First-principles data

Crystal, Space group, observed, Functional, Result
NbO, "P63/mmc, #194", NbO (Pm-3m): formation enthalpy -419.7 kJ/mol (298 K), GGA-PBE, ΔEf -1.63 eV per atom
KNaO, "P-1, #2", -, r²SCAN, atomic volume 18.2 Å3/atom
TiSi2-type RuAl2, -, -, r²SCAN, net magnetic moment μ 0.00 Bohr magnetons per atom
BeNbBr6, "P1, #1", -, HSE, theoretical Eg (direct) 1.02 eV
MoGeSi, "Pnma, #62", -, r²SCAN, density 7.32 g/cm^3; energy relative to competing phases -7 meV atom⁻¹; energy of cohesion 5.04 eV per atom; DOS(EF) 0.10 per eV per atom
CoSi2, "Pnma, #62", CoSi2 (Fm-3m): formation enthalpy -0.356 eV/atom (298 K), r²SCAN, ΔEf -0.13 eV per atom
CaSn3Se4, "Pm-3m, #221", -, HSE, theoretical VBM–CBM gap 0.00 eV
SnS, Cmc21, "SnS (Pnma): cohesive energy 682 kJ/mol (heats of formation); SnS (orthorhombic, Pnma): density 5.2 g/cm³", r²SCAN+rVV10, density 5.07 g/cm^3; energy relative to competing phases 7 meV atom⁻¹; energy of cohesion 3.79 eV per atom